| Compound | Symmetry | System | Method | Result |
|---|---|---|---|---|
| monoclinic Na₂Be₂O₃ | P2₁/c, No. 14 | (001)-oriented surface, film 7.4 angstroms in thickness | r2SCAN+D3(BJ) | valence band maximum below the vacuum level 4.86 eV |
| GeSiO4 | C2/m | (100) surface, 13.1 Å film | DFT (PBEsol) | calculated Eg 0.39 eV |